First-principles data

## Al (space group #63)
EAM (force field) results
remark: doubtful: it relaxed to a cell whose proportions differ from the given one's by over 8%
energy relative to the face-centred cubic (fcc) structure: 93.77 meV atom⁻¹

## hcp Ag (space group P63/mmc)
r2SCAN results
remark: doubtful: it includes the strain energy of another functional's geometry
energy relative to the face-centred cubic (fcc) structure: -1.71 meV atom⁻¹